Simulation summary

Formula & Space group & System & Theory & Remark & Result & experiment \\
\hline
Ta3B4 & Immm & - & DFT (r2SCAN) & - & mean coefficient of linear thermal expansion at 100 K 2.2 10⁻⁶/K; mean coefficient of linear thermal expansion at 200 K 4.0 10⁻⁶/K; mean coefficient of linear thermal expansion at room temperature 5.2 10⁻⁶/K; mean coefficient of linear thermal expansion at 400 K 6.0 10⁻⁶/K; mean coefficient of linear thermal expansion at 500 K 6.4 10⁻⁶/K; mean coefficient of linear thermal expansion at 700 K 6.8 10⁻⁶/K & - \\
HgMg$_3$Se$_4$ & P$\bar{4}$3m, cubic & - & r2SCAN+rVV10 and r2SCAN & - & band center of the strongest IR absorption 282 cm⁻¹; maximum IR mode intensity 1699 km/mol; sum of IR intensities 2089 km/mol; largest ω$_{LO}$ among the polar modes 329 cm⁻¹ & - \\
chalcopyrite magnesium silicon nitride & - & - & DFT (r2SCAN) & - & energy above hull (E$_{hull}$) 33 meV/atom; E$_{coh}$ 5.33 eV per atom; mass density 3.16 g/cm3 & MgSiN2 (Pna21): density = 3140 kg/m³ (ceramic, 300 K) \\
Mg$_3$SSe$_2$ & Cc, monoclinic & conduction-band electrons & r2SCAN + spin-orbit coupling & - & Seebeck coefficient at room temperature and a carrier concentration of 1e+18 cm⁻³ -309 μV/K; Seebeck coefficient at room temperature and a carrier concentration of 1e+19 cm⁻³ -132 μV/K; Seebeck coefficient at room temperature and a carrier concentration of 1e+20 cm⁻³ -37 μV/K & - \\
ordered Cd$_{0.5}$Zn$_{0.5}$Se & Cm, monoclinic & - & r2SCAN+rVV10 & - & F$_{vib}$ including zero-point energy at 50 K 25 meV/atom; F$_{vib}$ including zero-point energy at 100 K 18 meV/atom; F$_{vib}$ including zero-point energy at 200 K -6 meV/atom; F$_{vib}$ including zero-point energy at 298 K -42 meV/atom; F$_{vib}$ including zero-point energy at 600 K -196 meV/atom; F$_{vib}$ including zero-point energy at 1000 K -460 meV/atom & - \\
Bi$_6$O$_{12}$Te & R$\bar{3}$, rhombohedral & - & r2SCAN+rVV10 & - & one-dimensional r.m.s. amplitude of vibration of bismuth atoms at 0 K 0.031 Å; one-dimensional r.m.s. amplitude of vibration of tellurium atoms at 0 K 0.030 Å; one-dimensional r.m.s. amplitude of vibration of oxygen atoms at 0 K 0.062 Å & - \\
Ge$_4$K$_4$Li$_2$O$_{13}$Ti & P4nc, tetragonal & - & DFT (r2SCAN) & - & computed energy gap of the non-polar reference 1.99 eV & - \\
DyMoO$_6$Sr$_2$ & P2$_1$/c, monoclinic & - & r2SCAN+U & 4f levels left out & computed smallest direct gap 1.02 eV & - \\